Computed values

According to DD-PBE0 on HSE06 geometries, a Li substitutional on Al adjacent to a Mg substitutional on Al in wurtzite AlN (charge -1, spin 1, about Cs symmetry, nucleus: Al with 4 N at 1.87 to 1.91 Å, 5.0 Å from the atom with the most spin) (remark: the isotropic part lacks core polarization) has an isotropic ²⁷Al HFCC of -11.8 MHz and a ²⁷Al anisotropic hyperfine constant b (A∥ = a + 2b) of 0.62 MHz.